DFT results

According to ωB97X-D3(BJ), gaseous Ni(OH)2⁻ (doublet, anion of: dihydroxonickel) has a zero-point energy of 0.674 eV, a lowest harmonic wavenumber of 148 cm-1 and a highest harmonic wavenumber of 3846 cm-1.
According to ωB97X-D3(BJ), gaseous TaF5(AsH3)⁺ (doublet, in loosely held pieces, cation of: (arsine)pentafluorotantalum) has a zero-point energy of 0.965 eV.
At the ωB97X-D3(BJ) level, gaseous CBr (name: bromomethylidyne radical) shows a zero-point energy of 0.047 eV and a harmonic wavenumber of 756 cm-1.
At the ωB97X-D3(BJ) level, gaseous Bi(SiH3)3 (name: tris(silyl)bismuth) shows a zero-point energy of 2.064 eV.